First-principles data

## ordered MoS1.25Te0.75 [P3m1], V_Te (q = 0) (site 1 of 3), 36-atom supercell, referenced to the pure elements
r2SCAN meta-GGA results
remark: doubtful: it includes the strain energy of another functional's geometry
E_f: 1.57 eV

## CaCuO2 [P4/mmm], neutral O vacancy, 32-atom cell, from the pure elements
DFT (PBEsol) results
E_f: 2.48 eV

## C15 Mn2Zr, V_Mn (q = 0), 24-atom host supercell, Zr-rich regime
DFT (PBEsol) results
E_f: 2.46 eV

## tantalum monocarbide [I4/mmm], O_i (q = 0), C-rich chemical potentials, 32 atoms per supercell, biaxial ε∥ = -1.6% in (001)
DFT (PBE) results
E_f: 2.77 eV

## ordered Zr0.75Ti0.25N [P4/mmm], V_Zr (q = 0) (site 2 of 2), in-plane strain: +0.75% biaxial, plane: (001), cell size: 32 atoms, μi = μi(pure element)
PET-MAD-S 1.6 (machine-learned potential) results
E_f: 3.33 eV

## ordered Hf0.5Zr0.5O2 [P-4m2], V_Hf (q = 0), 24-atom supercell, referenced to the pure elements
MACE-MPA-0 (machine-learned potential) results
E_f: 15.88 eV

## ordered Si0.5Sn0.25Ge0.25O2 [Cmm2], V_O (q = 0) (next to 1 Ge, 1 Si and 1 Sn), 24-atom supercell, referenced to the pure elements
DFT (PBEsol) results
E_f: 4.52 eV

## Cd3S2Se [P3m1], Cd_i (q = 0), 36-atom supercell, referenced to the pure elements
DFT (PBEsol) results
remark: doubtful: it includes the strain energy of another functional's geometry
E_f: 1.48 eV

## TaMoN2 [P-3m1], neutral Mo vacancy, 36-atom cell, from the pure elements
BLYP results
remark: doubtful: it includes the strain energy of another functional's geometry
E_f: -0.34 eV

## rock-salt PbTe [Fm-3m], neutral Pb-on-Te antisite, 32-atom cell, Pb-rich
PET-OMat-S (machine-learned potential) results
E_f: 1.21 eV

## monoclinic BiSbO4 [C2/c], neutral Bi-on-Sb antisite, 36-atom cell, from the pure elements
DFT (PBE) results
E_f: 2.35 eV

## ordered Hf0.8Zr0.2N [R-3m], V_N (q = 0) (site 2 of 3), 40-atom supercell, referenced to the pure elements
DFT (PBEsol) results
remark: doubtful
E_f: 3.46 eV

## ordered SrHf0.5Zr0.5O3 [P4/mbm], V_Hf (q = 0), 40-atom supercell, referenced to the pure elements
PET-OMat-S (machine-learned potential) results
E_f: 16.62 eV

## β-magnesium dichloride [P-3m1], V_Cl (q = 0), 27-atom host supercell, Mg-rich regime
PBE+D3(BJ) results
E_f: 1.65 eV

## PtSnTe4 [P2/m], Pt_Sn (q = 0), 24-atom supercell, referenced to the pure elements
SevenNet-l3i5 (machine-learned potential) results
remark: doubtful: it includes the strain energy of another functional's geometry
E_f: -0.99 eV

## NbSe2Te2W [P-6m2], Cu_i (q = 0), 24-atom supercell, referenced to the pure elements
r2SCAN meta-GGA results
remark: doubtful: it includes the strain energy of another functional's geometry
E_f: 0.02 eV